AgScS₂ (space group P3₁21, #152), spin polarisation off by DFT (r2SCAN) -> density 4.54 g/cm³
SbI₃ (antimony triiodide) (space group C2/m, #12) by DFT (r2SCAN) -> density 4.66 g/cm³, energy above competing phases 19 meV/atom, cohesive energy 1.95 eV/atom [experiment: SbI3 (R-3): density = 4.92 g/cm³ (290 K), cohesive energy = 1.73 eV per atom (heats of formation)]
LaRhGe₃ (space group I4mm, #107) by DFT (r2SCAN) -> density 7.69 g/cm³, energy above competing phases -54 meV/atom, cohesive energy 5.00 eV/atom, states at Fermi level 0.31 per eV per atom
valentinite (antimony trioxide) by DFT (r2SCAN) -> density 5.66 g/cm³, energy above competing phases -55 meV/atom, cohesive energy 4.13 eV/atom [experiment: density = 5.67 g/cm³ (valentinite); Sb2O3 (phase not stated): cohesive energy = 4.14 eV per atom (heats of formation)]
AgIr₂S₄ (space group P2/m, #10) by DFT (r2SCAN) -> density 6.65 g/cm³, energy above competing phases 116 meV/atom, cohesive energy 4.47 eV/atom, states at Fermi level 0.64 per eV per atom
LiSnCl₃ (lithium tin trichloride) (space group R3c, #161) by r²SCAN+rVV10 -> density 3.17 g/cm³, cohesive energy 3.37 eV/atom
CuHgSI (space group Pna2₁, #33) by DFT (r2SCAN) -> density 6.62 g/cm³, energy above competing phases 14 meV/atom, cohesive energy 2.43 eV/atom [experiment: CuHgSI (orthorhombic, low-temperature): density = 6.71 g/cm³]
Th₂SnPo (space group Fd3̄m, #227) by DFT (r2SCAN) -> density 9.65 g/cm³, energy above competing phases 38 meV/atom, cohesive energy 5.10 eV/atom, states at Fermi level 0.62 per eV per atom
Rb₂W₄O₁₃ (space group Pbcm, #57) by DFT (r2SCAN) -> density 6.70 g/cm³, energy above competing phases -23 meV/atom, cohesive energy 6.08 eV/atom
CsBa₂LaO₄ (space group Cmmm, #65) by DFT (r2SCAN) -> density 6.01 g/cm³, energy above competing phases 14 meV/atom, cohesive energy 5.27 eV/atom
LaCl₂ (lanthanum dichloride) (space group I4/mmm, #139) by r²SCAN+rVV10 -> density 4.68 g/cm³, cohesive energy 4.80 eV/atom, states at Fermi level 0.299 per eV per atom
Y₅PdTe₄ (space group R3̄m, #166) by DFT (r2SCAN) -> density 6.16 g/cm³, energy above competing phases 39 meV/atom, cohesive energy 4.77 eV/atom, states at Fermi level 0.56 per eV per atom
NaAlTe₂ (space group I4/mcm, #140) by DFT (PBE) -> density 4.27 g/cm³, energy above competing phases 11 meV/atom, cohesive energy 3.01 eV/atom
KIrO₃ (space group Cmcm, #63) by DFT (r2SCAN) -> density 7.17 g/cm³, energy above competing phases 23 meV/atom, cohesive energy 4.50 eV/atom, states at Fermi level 0.34 per eV per atom [experiment: KIrO3 (KSbO3 type, Pn-3): density = 6.5 g/cm³]
YAsTe (space group P4/nmm) by r²SCAN+rVV10 -> density 6.48 g/cm³, energy above competing phases 47 meV/atom, cohesive energy 4.65 eV/atom, states at Fermi level 0.32 per eV per atom
Rb₂OTe (space group P321, #150) by DFT (r2SCAN) -> density 4.07 g/cm³, energy above competing phases -9 meV/atom, cohesive energy 3.08 eV/atom